DFT results

1. a-Si$_3$N$_4$ with an areal density of 4.3 per nm² for NH$_2$ and 4.3 per nm² for NH, tricarbonyl(trimethylenemethane)ruthenium adsorbed on a full inhibitor layer of butylamine (bound by BuNH2 → C4H11N*; 1.7 per nm²), less one molecule per cell,, 1.16 nm² cell: r2SCAN+rVV10 (remark: not checked against measurements; one patch of a glass that a learned potential made; the slab has a lower form) energy change on adsorption of the intact molecule (negative if bound) -0.73 eV
2. gaseous CoH(chd)⁺, doublet, rearranged, cation of: (1,3-cyclohexadiene)hydridocobalt: ωB97X-D3(BJ) Hirshfeld charge of the cobalt atom 0.48 e, Hirshfeld spin density on Co 1.52
3. amorphous In-Ga-Zn-O (In:Ga:Zn = 3:1:2), Zn atom (bonded to 4 O; 3.57 Å from the defect) at an O vacancy holding one H (charge -1; as H on metal; the missing O was bonded to 2 In and 1 Ga; nearest metals Ga at 1.8 Å, In at 2.2 Å, In at 2.4 Å, Ga at 3.4 Å and Zn at 3.5 Å): LAK on r2SCAN geometries (remark: such values missed their lab check; a learned potential made the glass; it may ionize in a larger cell; metals trap two of the electrons, and in HSE06 such forms are almost never as stable as charge +1; the sign means little, as η is near 1) ⁶⁷Zn NMR quadrupolar coupling parameter C_Q 17.0 MHz
4. polar orthorhombic (Pca21) Hf0.5Zr0.5O2 with La on 12.5% of the cation sites, Ti on 6.25% of the cation sites and compensating vacancies on 3.12% of the O sites, stress-free, one quasi-random Hf13Zr13La4Ti2O62 cell, uniform polarization reversal with the polar and spacer layers swapping roles: DFT (PBEsol) (remark: the same calculation in r2SCAN+rVV10 missed its lab check; real films switch at far lower fields) intrinsic coercive field for forward switching, from the steepest slope of the energy path 10.9 MV/cm, intrinsic E$_c$ from the steepest slope of the path (backward) 1.9 MV/cm